crystal  system  theory  remark  core-level Si 2p binding-energy shift (relative to the mean line inside the Si without the defect) [eV]
model structure 2 for the SiO2-on-Si(001) system  Si atom (bonded to 1 H at 1.49 Å, 1 O at 1.63 Å and 2 Si at 2.29 to 2.32 Å; bonded to the added H; 2.3 Å into the Si from the interface) at an O vacancy with added H (charge 0; spin moment 1 μB; 1.1 Å into the Si from the interface) in a stack  PBEsol ΔSCF on HSE06 geometries  atoms' shifts narrowly missed their lab check; one small model of the interface; the mean of any spin-split line; the passivant doesn't stay bonded at the defect; the frozen core made Si's shifts 12% too large in test molecules  0.59